Calculated properties

DD-PBE0 + transition-state theory with r²SCAN prefactors run on oxygen vacancy in low-density amorphous InGaZnO₄ (4.75 g/cm³), averaged over sites (remark: a learned potential made the glass; not checked against measurements; in r2SCAN it would probably ionise first at most sites; a larger cell would probably lower r2SCAN's barrier at most sites) finished: log10 rate constant (s⁻¹) at 100 °C for the lowest-barrier vacancy migration step, q = 0 = -8.9, log10 rate constant (s⁻¹) at 250 °C for the lowest-barrier vacancy migration step, q = 0 = -2.4, log10 rate constant (s⁻¹) at 400 °C for the lowest-barrier vacancy migration step, q = 0 = 1.1